First-principles data

isolated Mg adatom at the B-type step (triangular microfacet) on Pd(111) by transition-state theory on PBEsol (remark: the same calculation in r2SCAN+rVV10 missed its lab check on barriers; the program warned about an electronic state) => k_hop,down per path (T = 25 °C) 38 s⁻¹, k_hop,down per path (T = 100 °C) 5900 s⁻¹, k_hop,down per path (T = 250 °C) 1.9e+06 s⁻¹, k_hop,down per path (T = 400 °C) 4.7e+07 s⁻¹
single Al adatom at a square-microfacet (A-type) step on the Ni(111) surface by transition-state theory on r2SCAN+rVV10 with RPBE's prefactor (remark: this method missed its lab check on barriers) => k_hop,down per path (T = 25 °C) 51000 s⁻¹, k_hop,down per path (T = 100 °C) 1.9e+06 s⁻¹, k_hop,down per path (T = 250 °C) 1.2e+08 s⁻¹, k_hop,down per path (T = 400 °C) 1.1e+09 s⁻¹